Simulation summary

crystal	case	functional	remark	result
CH2C(CH2)CO adsorbed on the Ru (0001) facet	-	optB88-vdW//rev-vdW-DF2	the same calculation in rev-vdW-DF2 missed its lab check	formation energy w.r.t. CH4(g) + H2O(g) + H2(g) 3.37 eV
CH2CCH(ads) on the mixed Si–Ti termination of C54-TiSi2(131) (unit cell edges a < b < c)	-	rev-vdW-DF2	this method missed its lab check	formation energy relative to CH4(g) and H2(g) 2.44 eV
atomic C adsorbed on Ir(111)	-	r2SCAN+rVV10//rev-vdW-DF2	the same calculation in rev-vdW-DF2 missed its lab check	formation energy relative to CH4(g) and H2(g) 1.40 eV
CH3C(CH)NCHCHNC(CH)CH3 adsorbed on Al/Ni-terminated NiAl(110)	-	rev-vdW-DF2	this method missed its lab check	formation energy w.r.t. CH4(g) + NH3(g) + H2(g) 8.73 eV
CH adsorbed on Si-terminated TaSi2(10-12)	-	RPBE//rev-vdW-DF2	the same calculation in rev-vdW-DF2 missed its lab check	formation energy relative to CH4(g) and H2(g) 1.11 eV
dmap adsorbed on Ni/Si-terminated NiSi(111)	dmap: 1-dimethylamino-2-propoxide	rev-vdW-DF2	this method missed its lab check	E_f (vs. CH4(g), H2O(g), NH3(g), H2(g)) 2.39 eV
atomic Cu adsorbed on Al-terminated θ-CuAl2(001) precovered with 6.8 CH3 per nm²	1.46 nm² cell	rev-vdW-DF2	this method missed its lab check on clean surfaces; the surface itself rearranges; the layer rearranges into a higher form than its reference, and a lower one may exist; an adsorbed atom has sunk below the surface	E_form relative to bulk Cu -0.01 eV; adsorption energy difference from the bare surface (positive if weaker) -0.41 eV
an O vacancy near the interface of Si4O5N2 on Si(001)	4.8 Å into the amorphous Si4O5N2 from interface 2, at a site bonded to 2 Si, Fermi level at the VBM of Si, against O2 molecules	r2SCAN	one site in one model; probably a metastable form; not checked against measurements	defect formation energy in charge state +1 7.50 eV
oxygen interstitial in low-density a-InGaZnO4 with a density of 4.75 g cm⁻³	at a site where it rests at charge 0 as a peroxide ion, with O bonded to Ga at 1.86 Å, and O bonded to Zn at 1.97 Å, In at 2.14 Å, Fermi level at the conduction band minimum, against ½O2	DD-PBE0	a learned potential made the glass; not checked against measurements, and a related check on crystals missed; a single hole may be bound too weakly; one site in one model	formation energy in charge state -1 -0.27 eV
an O vacancy holding one H in amorphous In-Zn oxide (In:Zn = 1:5)	mean over 5 sites with 1 In + 3 Zn around the site, Fermi level at the conduction band minimum, against ½O2 and ½H2	HSE06	a learned potential made the glass; not checked against measurements; some of its traps are shallow in r2SCAN, and may ionise in a larger cell	formation energy in charge state -1 4.16 eV
acac adsorbed on Al/Ir-terminated IrAl(110)	acac: acetylacetonate	rev-vdW-DF2	this method missed its lab check	formation energy w.r.t. CH4(g) + H2O(g) + H2(g) 3.87 eV
Mo((CH3)3CN) adsorbed on Si-terminated tetragonal MoSi2(112)	-	RPBE//rev-vdW-DF2	the same calculation in rev-vdW-DF2 missed its lab check	ΔE_f [Mo(s), CH4(g), NH3(g), H2(g) reference] 3.44 eV
F on O's site in amorphous Ga2O3	at an O site originally bonded to Ga at 1.82 Å, Ga at 1.84 Å, Ga at 1.89 Å, Fermi level at the conduction band minimum, against ½F2 and ½O2	HSE06 (relaxed in HSE06)	a learned potential made the glass; not checked against measurements; one site in one model; the ion has left its site, so it's more like an interstitial near a neutral vacancy	formation energy in charge state -1 0.65 eV
AlCpCl adsorbed on Al-terminated γ-TiAl(110)	-	rev-vdW-DF2	this method missed its lab check; some starts fell apart, so it may be short-lived	ΔE_f [Al(s), CH4(g), HCl(g), H2(g) reference] 3.11 eV
Mo((CH3)3CN)2(C2H5)Cl adsorbed on Mo(110)	-	optB88-vdW//rev-vdW-DF2	the same calculation in rev-vdW-DF2 missed its lab check; a bond is so stretched that an adsorbate may be little more than its pieces; some starts fell apart, so it may be short-lived	formation energy E_f with respect to solid molybdenum and gaseous CH4, NH3, HCl and H2 2.30 eV
CH2N adsorbed on Ni-terminated δ-Ni2Si(100) (axes b < a < c)	-	rev-vdW-DF2	this method missed its lab check	formation energy w.r.t. CH4(g) + NH3(g) + H2(g) 1.39 eV